DFT results

According to r2SCAN+rVV10, the ligand transfer Cl* + Hacac → acac* + HCl, which hands acac to the added Co atom (originally bonded to 4 Cl) on CoCl2(10-14) with one added CoCl2 unit (1.49 nm² cell) has a zero-point correction to the activation barrier from the adsorbed state of -0.16 eV, a ZPE correction to the transition-state energy (vs. separated reactants) of -0.09 eV, a zero-point energy change upon adsorption prior to reaction of 0.08 eV and a ΔZPE of reaction (separated reactants → separated products) of -0.08 eV. At the HSE06 level, O on N's site next to Zn on Al's site in wurtzite AlN (space group P63mc) (charge +1, spin 1/2, about Cs symmetry, nucleus: Zn with 3 N at 1.92 to 2.13 Å and 1 O at 2.15 Å, part of the defect, 2.13 Å from the atom with the most spin) (remark: the isotropic part lacks core polarization) shows a ⁶⁷Zn isotropic hyperfine interaction A_iso of -78.8 MHz and a ⁶⁷Zn anisotropic hyperfine constant b (A∥ = a + 2b) of 9.38 MHz. At the HSE06 level, Ga substituting for Mg paired with the Mg vacancy in MgO (space group Fm-3m, No. 225) (charge +2, spin 3/2, about C2v symmetry, nucleus: O with 5 Mg at 2.13 to 2.23 Å, with the most spin, mean of 2 alike) shows a p-orbital spin population in the atom's PAW sphere of 0.613 electrons. According to HSE06 on r2SCAN geometries, a Ga atom (bonded to 5 O; 3.60 Å from the defect) at an O vacancy holding one H (charge -1; as H on metal; the missing O was bonded to 2 Ga and 2 Zn; nearest metals Ga at 1.7 Å, Zn at 2.1 Å, Ga at 2.3 Å, Zn at 2.4 Å and Zn at 2.8 Å) in gallium zinc oxide (amorphous, 1 Ga per 1 Zn) (remark: such values missed their lab check; a learned potential made the glass; it may ionize in a larger cell; metals trap two of the electrons) has a ⁷¹Ga QCC (C_Q) of -16.2 MHz. According to HISS + one-dimensional multiphonon theory with HSE06 coupling, Cu on Ga's site next to interstitial H in zinc-blende GaAs (space group F-43m) (net spin 1 μB at charge 0 and 0 μB at charge -1) (remark: from an extrapolated curve; near or past the s-wave limit, so it only shows fast capture; such values missed their lab check badly, and real capture can be far faster) has a direct NMP hole capture cross section, 300 K, charge state -1 of 1.6e-13 cm². According to r2SCAN, Cu_Hf at the (111) CTB with a cation twin plane in HfN (space group Fm-3m, No. 225) has a Bader charge of Cu at the site nearest the fault plane of 0.48 e, a d_min(Cu–X) at the site nearest the fault plane, X = any neighboring atom of 2.242 Å, a Bader charge on Cu in the bulk-like region far from the fault of 0.63 e, a distance between Cu and its closest neighboring atom, far from the fault of 2.111 Å and a relaxation volume at a bulk-like site far from the fault plane of -0.7 Å3. At the rev-vdW-DF2 on r2SCAN+rVV10 geometries level, the reaction In-O + H2S → In-SH + H-O of one molecule with one In-O bond in a-InGaZnO4 (one typical site with d(In–O) = 2.12 Å, CN(attacked In) = 5 O, CN(leaving O) = 4 In, ∠In–O–In = 90°, 99° and 117° to this bond) (remark: barely checked against measurements; a learned potential made the glass; other bonds change too; probably about 0.2 eV too low, to judge by coupled cluster on molecules; the search is unsure in glasses with a metal; includes the molecule's move from another atom, where it may react more easily; the attacked bond doesn't fully break) shows an Ea (from the molecule's lowest state next to the bond) of 0.54 eV. At the HISS level, interstitial B in alpha-quartz SiO2 (space group P3221) (net spin 0 μB at charge -1 and 1 μB at charge -2, in a metastable form at charge -2) (remark: such values missed their lab check) shows an emission linewidth at 0 K for hole capture by the -2 charge state of 0.61 eV. According to PBEsol ΔSCF on r2SCAN geometries, Te substituting for P in 3C-GaP (charge +1, atom: Ga with 3 P at 2.33 Å and 1 Te at 2.64 Å, 2.6 Å from the defect) (remark: such values missed their lab check, which had only other elements; one k-point can split like atoms by about 0.3 eV) has a change in gallium 2p binding energy from its perfect-crystal value of 0.49 eV. According to RPBE//r2SCAN+rVV10, the removal of one surface atom as SiBr4(g) on Br-adsorbed Si(111) (θ = 10.4 Br/nm², clean starting surface: 2×2 with adatoms and rest atoms) (1.53 nm² surface cell) (remark: not checked against measurements; a rebuilt layer, which a real surface needn't reach; an upper bound) has a ΔE_removal at the most favorable site found, with any ligands drawn from the surface of -1.72 eV. At the LAK on r2SCAN geometries level, a Ga atom (bonded to 4 O; 2.98 Å from the defect) at interstitial H (charge -1; as H on metal; nearest metals Ga at 1.7 Å, Ga at 1.8 Å, Ga at 2.8 Å, Ga at 3.0 Å and Ga at 3.6 Å) in gallium zinc oxide (amorphous, 5 Ga per 1 Zn) (remark: such values missed their lab check; a learned potential made the glass; usually not the lowest form at this charge; includes a lasting rearrangement of the glass) shows a ⁷¹Ga QCC (C_Q) of -12.7 MHz. At the rev-vdW-DF2 level, Ni(dmap)2 adsorbed on Ni/Si-terminated NiSi(111) precovered with 10.4 O per nm² (1.54 nm² cell, dmap: 1-dimethylamino-2-propoxide) (remark: this method missed its lab check on clean surfaces; the surface itself rearranges; the layer rearranges into a lower form than its reference; an adsorbed state may be short-lived; the layer has a lower arrangement that the search missed; may include a further rebuilding of the surface) shows a binding energy to the surface (negative if bound) of -3.17 eV.